DFT results

We ran rev-vdW-DF2//r²SCAN+rVV10 on H-saturated 4H-SiC(0001) (one H on each topmost Si) after 3.1 HCl/nm² of adsorption (0.98 nm² cell) (remark: a rebuilt layer, which a real surface needn't reach; on the hexagonally stacked one of this polytype's two terraces; r2SCAN+rVV10 missed its lab check on level shifts) and found that its vacuum potential energy step change from the unmodified surface, relative to the deep-slab potential is 0.07 eV.

We ran r²SCAN+rVV10 on HF-loaded (6.1 per nm²) GaN(10-10) with one F bound to each top Ga and one H bound to each top N (0.99 nm² cell) (remark: a rebuilt layer, which a real surface needn't reach) and found that its vacuum potential energy step change from the unmodified surface, relative to the deep-slab potential is 0.72 eV.

When tetragonal SrTiO₃(001) with TiO₂ termination, initially bare, after exchange of 9.9 O/nm², each for 2 F (1.21 nm² cell) is calculated with r²SCAN+rVV10 (remark: a rebuilt layer, which a real surface needn't reach; the slab may be too thin), the vacuum potential energy step change from the unmodified surface, relative to the deep-slab potential is 0.80 eV.